[r2SCAN+rVV10] wurtzite GaN with 16.7% Ca and 16.7% Zr on the cation sublattice, (0001) epitaxial film, -2% biaxial strain, alloy modeled by one Ga32Ca8Zr8N48 SQS: mean Born effective charge of gallium at right angles to the c axis = 2.70 e, mean BEC of Ga along c = 2.81 e, mean Born effective charge of calcium at right angles to the c axis = 2.23 e, mean BEC of Ca along c = 2.29 e, mean Born effective charge of zirconium at right angles to the c axis = 3.86 e, mean BEC of Zr along c = 4.03 e
[r2SCAN+rVV10] wurtzite GaN with 4.17% Li and 4.17% Ta on the cation sublattice, fully relaxed, single Ga44Li2Ta2N48 SQS: mean Born effective charge of gallium at right angles to the c axis = 2.67 e, mean BEC of Ga along c = 2.80 e, mean Born effective charge of lithium at right angles to the c axis = 0.95 e, mean BEC of Li along c = 1.02 e, mean Born effective charge of tantalum at right angles to the c axis = 3.60 e, mean BEC of Ta along c = 4.24 e